Relaxed structures from a DFT study of a free-standing (010) film of 6 cation layers cut from polar orthorhombic (Pca21) Hf0.5Zr0.5O2; polar axis c, Hf and Zr in alternate planes, at -1.5% biaxial strain, bare

They can include metastable forms, forms that only their symmetry keeps from distorting, and reference structures, such as a clean host or a free molecule. Many lattices were held, and may come from another functional. Learned potentials proposed many of the starting structures, and made any amorphous part.

A film (6 Hf, 24 O and 6 Zr atoms), relaxed in r2SCAN+rVV10:
36
Lattice="4.9855 0 0 -0.0186 5.1693 0 0 0 29.1" pbc="T T F"
O 4.751 3.49 7.004
O 2.249 0.989 7.226
Hf 0.966 4.749 7.971
Zr 3.556 2.254 8.135
O 4.826 0.846 8.972
O 2.395 3.808 9.042
O 4.844 3.438 9.535
O 2.507 1.295 9.89
Zr 3.739 4.973 10.612
Hf 1.321 2.707 10.713
O 0.606 4.584 11.599
O 3.007 3.348 11.678
O 0.529 1.905 12.347
O 3.097 0.677 12.435
Hf 1.27 0.161 13.367
Zr 3.717 2.426 13.387
O 0.009 3.828 14.342
O 2.486 3.958 14.385
O 0.02 1.245 14.736
O 2.493 1.37 14.793
Hf 1.227 2.777 15.725
Zr 3.753 5.046 15.781
O 3.035 3.213 16.717
O 0.611 4.48 16.737
O 0.527 1.814 17.417
O 3.12 0.521 17.588
Zr 3.845 2.541 18.4
Hf 1.283 0.257 18.532
O 0.063 3.903 19.272
O 2.361 1.816 19.548
O 4.945 1.39 20.085
O 2.352 4.385 20.162
Hf 1.12 2.939 20.952
Zr 3.553 0.423 21.207
O 4.805 4.17 21.924
O 2.315 1.728 22.096

A film (6 Hf, 24 O and 6 Zr atoms), relaxed in r2SCAN+rVV10:
36
Lattice="4.9855 0 0 -0.0186 5.1693 0 0 0 29.1" pbc="T T F"
O 2.295 4.139 7.018
O 4.802 1.41 7.194
Zr 3.534 2.836 7.907
Hf 1.12 0.18 8.164
O 2.35 1.629 8.948
O 4.93 3.797 9.032
O 2.347 4.228 9.569
O 0.065 1.14 9.847
Hf 1.27 2.662 10.584
Zr 3.836 4.942 10.717
O 3.117 2.916 11.515
O 0.522 4.221 11.699
O 3.046 0.438 12.408
O 0.635 1.718 12.382
Zr 3.748 2.271 13.329
Hf 1.24 0.004 13.397
O 2.486 3.761 14.336
O -0.01 3.648 14.361
O 0 1.064 14.739
O 2.495 1.176 14.764
Hf 1.231 2.588 15.703
Zr 3.738 4.856 15.771
O 3.037 3.023 16.692
O 0.625 4.302 16.718
O 0.531 1.637 17.401
O 3.126 0.332 17.585
Zr 3.844 2.358 18.383
Hf 1.278 0.077 18.516
O 0.055 3.725 19.253
O 2.355 1.644 19.531
O 4.939 1.213 20.068
O 2.34 4.214 20.153
Hf 1.11 2.765 20.936
Zr 3.543 0.251 21.193
O 4.793 3.995 21.906
O 2.304 1.555 22.082

A film (6 Hf, 24 O and 6 Zr atoms), relaxed in r2SCAN+rVV10:
36
Lattice="4.9855 0 0 -0.0186 5.1693 0 0 0 29.2" pbc="T T F"
O 4.964 1.241 6.976
O 2.48 4.017 7.154
Zr 3.778 2.579 7.859
Hf 1.217 0.063 8.096
O 2.306 1.634 8.775
O 4.895 3.857 8.981
O 4.91 1.294 9.565
O 2.244 4.307 9.866
Hf 1.171 2.629 10.483
Zr 3.789 0.07 10.785
O 2.781 1.83 11.389
O 0.153 3.929 11.75
O 0.177 1.357 12.147
O 2.775 4.438 12.549
Zr 3.808 2.642 13.124
Hf 1.174 0.069 13.445
O 2.193 1.831 14.031
O 4.829 3.93 14.431
O 4.838 1.346 14.768
O 2.184 4.415 15.169
Hf 1.165 2.653 15.755
Zr 3.818 0.057 16.076
O 2.785 1.854 16.651
O 0.169 3.942 17.053
O 0.163 1.345 17.45
O 2.773 4.415 17.811
Zr 3.781 2.655 18.415
Hf 1.181 0.045 18.717
O 2.254 1.723 19.334
O 4.901 3.879 19.635
O 4.905 1.272 20.219
O 2.298 4.219 20.425
Hf 1.21 2.647 21.104
Zr 3.77 5.163 21.341
O 2.492 1.433 22.046
O 4.956 3.825 22.224

A film (6 Hf, 24 O and 6 Zr atoms), relaxed in r2SCAN+rVV10:
36
Lattice="4.9855 0 0 -0.0186 5.1693 0 0 0 29.4" pbc="T T F"
O 0.068 4.927 7.008
O 2.578 2.133 7.21
Zr 3.804 3.639 7.876
Hf 1.288 0.931 8.156
O 0.063 2.407 8.748
O 2.381 4.541 9.045
O 4.887 4.869 9.622
O 2.215 1.806 9.951
Hf 0.995 3.375 10.505
Zr 3.485 0.537 10.867
O 4.732 2.088 11.397
O 2.422 4.111 11.815
O 4.939 4.511 12.235
O 2.631 1.37 12.66
Zr 3.88 2.945 13.171
Hf 1.388 0.078 13.57
O 0.155 1.647 14.068
O 2.429 3.687 14.512
O 4.931 4.082 14.887
O 2.238 0.952 15.332
Hf 1.006 2.522 15.83
Zr 3.481 4.824 16.229
O 4.748 1.229 16.74
O 2.421 3.257 17.165
O 4.939 3.658 17.585
O 2.647 0.511 18.003
Zr 3.895 2.063 18.533
Hf 1.38 4.393 18.895
O 0.178 0.791 19.449
O 2.473 2.898 19.778
O -0.007 3.225 20.355
O 2.33 0.19 20.652
Hf 1.104 1.665 21.244
Zr 3.555 4.126 21.524
O 4.799 0.464 22.189
O 2.305 2.838 22.392
